AlNaTe2 (No. 38) by DFT-LDA -> DOS within ~0.4 eV of EF 0.354 states/eV per atom
Sn3Ge5 (No. 215) by DFT (PBE) -> DOS within ~0.4 eV of EF 0.072 states/eV per atom
Ba3Sr3GaBiO2 (P-4m2) by r2SCAN meta-GGA -> DOS within ~0.4 eV of EF 0.241 states/eV per atom
SnGe10Si (Pm), neutral Ge interstitial, 24-atom cell by DFT (PBEsol) -> DOS within ~0.4 eV of EF 0.179 states/eV per atom